First-principles data

TiAs (P63/mmc) was studied in r2SCAN+rVV10, where its DOS near E$_F$ (about ±0.4 eV) equals 0.520 states/eV per atom. Heusler VMn$_2$Al was studied in PBEsol (remark: doubtful), where its DOS near E$_F$ (about ±0.4 eV) equals 0.694 states/eV per atom and its highest spin magnetic moment among all atomic sites equals 1.305 μB. Experimentally, VMn2Al (Fm-3m) has an ordered moment of 1.5 μB (L21, for Mn, 298 K, neutron powder diffraction). alpha′-Ag3In (Pm-3m) was studied in r2SCAN (remark: doubtful: the k-mesh, or the interpolation on it, may be too coarse), where its DOS near E$_F$ (about ±0.4 eV) equals 0.326 states/eV per atom. Within optB88-vdW, neutral Pt on the Ti site (PtTi) in HfTiPtSe$_6$ (P3m1, #156) (36-atom cell) is found to have a DOS near E$_F$ (about ±0.4 eV) of 0.217 states/eV per atom. Within RPBE, HfZr$_2$TiN$_4$ (P4/mmm, #123) is found to have a DOS near E$_F$ (about ±0.4 eV) of 0.395 states/eV per atom. Ta-site Bi (BiTa) (next to 6 C) in TaMoCN (P3m1, #156) (1 in 8) was studied in r2SCAN, where its DOS near E$_F$ (about ±0.4 eV) equals 0.292 states/eV per atom. Within r2SCAN, TaW$_5$N$_6$ (P3m1, #156) is found to have a DOS near E$_F$ (about ±0.4 eV) of 0.653 states/eV per atom. Ti-site Hf (HfTi) in TiNb$_2$N$_3$ (P2$_1$/m, #11) (1 in 4) was studied in r2SCAN+D3(BJ), where its DOS near E$_F$ (about ±0.4 eV) equals 0.363 states/eV per atom. HgZn$_4$As$_3$ (P4/mmm, #123) was studied in r2SCAN+rVV10, where its DOS near E$_F$ (about ±0.4 eV) equals 0.268 states/eV per atom. Within PBE+D3(BJ), Sn4Pt4S8Te3Se5 (Cm) is found to have a DOS near E$_F$ (about ±0.4 eV) of 0.226 states/eV per atom and a mixing energy relative to SnPtS$_2$Se$_2$ and SnPtS$_2$Te$_2$ in the P3m1 structure of 17.78 meV per atom. ZrTe$_2$ (P-3m1, #164) was studied in PBE+D3(BJ), where its DOS near E$_F$ (about ±0.4 eV) equals 0.342 states/eV per atom. Sn$_5$Si$_3$Ge$_2$ (R3m, #160) was studied in r2SCAN, where its DOS near E$_F$ (about ±0.4 eV) equals 0.139 states/eV per atom. Within GFN1-xTB (tight binding), a neutral S interstitial ($\mathrm{S_{i}}$) in TiS$_2$ (P-3m1, #164) (27-atom cell) (remark: doubtful: it relaxed to a cell whose proportions differ from the given one's by over 8%) is found to have a DOS near E$_F$ (about ±0.4 eV) of 0.746 states/eV per atom. Within PBEsol, Al$_2$InB$_3$Sb$_3$As$_3$ (Cm, #8) is found to have a DOS near E$_F$ (about ±0.4 eV) of 0.163 states/eV per atom and a mixing energy relative to Al$_2$InB$_3$Sb$_6$ and Al$_2$InB$_3$As$_6$ in the Cm structure of 77.94 meV per atom. Within PW91, Ti12In2GaSn (P-6m2) is found to have a DOS near E$_F$ (about ±0.4 eV) of 1.133 states/eV per atom. Ru-site Pd (PdRu) in RuPt (R-3m, #166) (under +1% of biaxial strain in the (0001) plane ({111} on the underlying cubic axes), 1 in 16) was studied in PBEsol, where its DOS near E$_F$ (about ±0.4 eV) equals 1.280 states/eV per atom. Within r2SCAN+rVV10, neutral Zr on the Ti site (ZrTi) in ZrTi$_2$N$_3$ (P-3m1, #164) (24-atom cell) is found to have a DOS near E$_F$ (about ±0.4 eV) of 0.361 states/eV per atom. Within PW91, MnCoPdNi (Pmmm, #47) is found to have a DOS near E$_F$ (about ±0.4 eV) of 1.101 states/eV per atom, a spin polarization near the Fermi level of -40.53 % and a highest spin magnetic moment among all atomic sites of 3.578 μB. Within PBEsol, a neutral Nb vacancy in NbSiAs (P4/nmm) (24-atom cell) is found to have a DOS near E$_F$ (about ±0.4 eV) of 0.278 states/eV per atom. Within PBEsol, B substituting for C in Zr4Al2CS (P-3m1) (1 in 4) is found to have a DOS near E$_F$ (about ±0.4 eV) of 0.507 states/eV per atom. Within PBEsol, Bi$_2$MnFeO$_6$ (R3, #146) is found to have a DOS near E$_F$ (about ±0.4 eV) of 0.345 states/eV per atom, a spin polarization near the Fermi level of -88.81 % and a highest spin magnetic moment among all atomic sites of 3.470 μB. A neutral Si-on-Mo antisite in MoCoSi (F-43m) (24-atom cell) was studied in PBEsol (remark: doubtful), where its DOS near E$_F$ (about ±0.4 eV) equals 0.887 states/eV per atom. Al-site Ge (GeAl) (site 2 of 2) in In$_4$Al$_2$N$_5$P (Cm, #8) (1 in 4) was studied in PBEsol, where its DOS near E$_F$ (about ±0.4 eV) equals 0.098 states/eV per atom. ZrMoSe$_4$ (P-6m2, #187) was studied in WC, where its DOS near E$_F$ (about ±0.4 eV) equals 0.250 states/eV per atom.